Simulation summary

Calculations on Ti₂SrBa₂O₇ (Cmmm, #65) with SevenNet-0 (machine-learned potential) yield a formation energy of -3.1 eV/atom.
With DFT-r2SCAN, we obtain for Mo₂W₄Nb₅Ta (I4mm, #107) a formation energy of -0.1 eV/atom.
With r2SCAN+rVV10, we obtain for SrHOI (Pnma, #62) (remark: doubtful: it includes the strain energy of another functional's geometry) a formation energy of -2.2 eV/atom.
Calculations on Ga₃In₂As₂Sb₃ (Imm2, #44) with vdW-DF3-opt1 (remark: doubtful: it includes the strain energy of another functional's geometry) yield a formation energy of -0.2 eV/atom.
Calculations on Al₃Fe₂Si (Fd3̄m, #227) with WC (remark: doubtful: it includes the strain energy of another functional's geometry) yield a formation energy of -0.4 eV/atom.
With r2SCAN+rVV10, we obtain for ScGeTe₃ (P2₁/m, #11) a formation energy of -0.7 eV/atom.
With SevenNet-l3i5 (machine-learned potential), we obtain for Cs3Na3As2 (R-3m) a formation energy of -0.3 eV/atom.
With DFT-PBEsol, we obtain for Ga₄Al₂PBi₄Sb (P1, #1) a formation energy of 0.0 eV/atom.
With PET-OMAD-S (machine-learned potential), we obtain for TiTa₃C₄ (I4/mmm, #139) a formation energy of -0.8 eV/atom.
With r2SCAN+SOC, we obtain for PtScMg (Pnma, #62) a formation energy of -0.9 eV/atom.
With DFT-r2SCAN, we obtain for La5AgPb3 (P63/mcm) a formation energy of -0.7 eV/atom.
Calculations on Nb₄Ta₃C₂N₅ (P3m1, #156) with DFT-r2SCAN yield a formation energy of -1.1 eV/atom.
Calculations on TiMo2Ga2 (P4/mbm) with r2SCAN-L (remark: doubtful: it includes the strain energy of another functional's geometry) yield a formation energy of -0.2 eV/atom.
With AM05, we obtain for Zr2VCo3 (R-3m) a formation energy of -0.4 eV/atom.
With DFT-r2SCAN, we obtain for RuCoPbO6 (P312) a formation energy of -1.1 eV/atom.
With vdW-DF, we obtain for CrRbCs₂F₆ (Fm3̄m, #225) (remark: doubtful: it includes the strain energy of another functional's geometry) a formation energy of -3.2 eV/atom.
Calculations on VHf₄N₄ (I4/m, #87) with DFT-r2SCAN yield a formation energy of -1.6 eV/atom.
With RPA@PBEsol, we obtain for Ru₂CoNb₃Si₃ (Amm2, #38) (remark: doubtful: it includes the strain energy of another functional's geometry) a formation energy of -0.6 eV/atom.
With DFT-HSE06, we obtain for RuMo₂Te₄ (P1̄, #2) (remark: doubtful: it includes the strain energy of another functional's geometry) a formation energy of -0.4 eV/atom.
With PET-OMat-S (machine-learned potential), we obtain for Nb₃Ta₅N₆ (C2/m, #12) a formation energy of -1.0 eV/atom.
Calculations on Ba2Au2SnAs (P-6m2) with MACE-MPA-0 (machine-learned potential) yield a formation energy of -0.8 eV/atom.
Calculations on SnVS₃Se (Ima2, #46) with PET-OMat-S (machine-learned potential) yield a formation energy of -0.5 eV/atom.
Calculations on SnVS₂Se₂ (P2/m, #10) with rev-vdW-DF2 yield a formation energy of -0.6 eV/atom.
With DFT-PBEsol, we obtain for Ba₂N₂Cl (C2/c, #15) a formation energy of -1.3 eV/atom.
Calculations on AlInAsSb (Pmn2₁, #31) with DFT-r2SCAN yield a formation energy of -0.3 eV/atom.
With PET-OMAD-S (machine-learned potential), we obtain for In5AlAsP3Sb2 (Pm) a formation energy of -0.2 eV/atom.
With r2SCAN+SOC, we obtain for Zn₂PtY₃ (P3̄m1, #164) a formation energy of -0.7 eV/atom.
Calculations on GaRhIr₅Mo (Pmmm, #47) with vdW-DF-cx (remark: doubtful: it includes the strain energy of another functional's geometry) yield a formation energy of -0.3 eV/atom.
Calculations on Au₃SrSi₂ (C2/m, #12) with DFT-r2SCAN yield a formation energy of -0.4 eV/atom.
Calculations on Ta6MoW4Co (Imm2) with PET-OMat-S (machine-learned potential) yield a formation energy of -0.1 eV/atom.
Calculations on Sc6Co3AsP2 (C2) with r2SCAN+rVV10 yield a formation energy of -0.9 eV/atom.
With DFT (LDA), we obtain for KCsO (C2/m, #12) (remark: doubtful: it includes the strain energy of another functional's geometry) a formation energy of -1.1 eV/atom.